Computed values

We ran HSE06 on interstitial H in amorphous In2O3 (in cells of 150 atoms) (Fermi level at the conduction band minimum, against ½H2) (remark: a learned potential made the glass; not checked against measurements) and found that its standard deviation among samples of the formation energy at the energetically most favorable site, charge +1 is 0.10 eV and its standard deviation among samples of the energy of formation at the energetically most favourable site for charge -1, considering only hydridic H at charge -1 is 0.23 eV.

We ran HSE06 (relaxed in HSE06) on interstitial hydrogen in amorphous gallium zinc oxide (Ga:Zn = 1:5) (Fermi level at the conduction band minimum, against ½H2) (remark: a learned potential made the glass; not checked against measurements) and found that its standard deviation among samples of the formation energy at the energetically most favorable site, charge +1 is 0.20 eV.

When V_O in a-In-Zn-O (In:Zn = 1:2) (Fermi level at the conduction band minimum, against ½O2) is calculated with DD-PBE0 (remark: a learned potential made the glass; not checked against measurements), the standard deviation among samples of the formation energy at the energetically most favorable site, charge +2 is 0.24 eV.